DFT results

1. H diffusion along the Σ13 (431)[-111] symmetric tilt grain boundary in bcc Mo: RPBE (remark: the same calculation in r2SCAN missed its lab check) substitutional hydrogen energy relative to the most stable hydrogen state there 1.36 eV, interstitial H energy relative to the most stable H site there 0.00 eV